First-principles data

Crystal	Space group	Case	Functional	Remark	E_surf [J/m2]
CsMnVCl6	P312, No. 149	(11-20) facet, 9.5 Å thick film	DFT (PBEsol)	-	0.18
CoNi	Pnma, No. 62	(010) facet, 7.9 Å thick film	AM05	doubtful: it includes the strain energy of another functional's geometry	2.70
MgZn4S4Te	R3m, No. 160	(11-20) facet, 3.9 Å thick film	DFT (PBEsol)	-	0.34
Pd2In	Pnma, No. 62	(010) facet, 6.3 Å thick film	DFT (PBEsol)	-	1.45
TiCu3O4	Cm, No. 8	(010) facet, 7.3 Å thick film	DFT (PBEsol)	-	0.61
SrAl	R-3m	(11-20) surface, 11.2 Å film	HSE06 hybrid DFT	doubtful: it includes the strain energy of another functional's geometry	0.72
Sc2PdAu	P4/mmm, No. 123	(110) facet, 7.0 Å thick film	DFT (PBEsol)	-	1.30
Pd2Ge3	Pnma, No. 62	(001) facet, 6.3 Å thick film	HSE06 hybrid DFT	doubtful: it includes the strain energy of another functional's geometry	1.03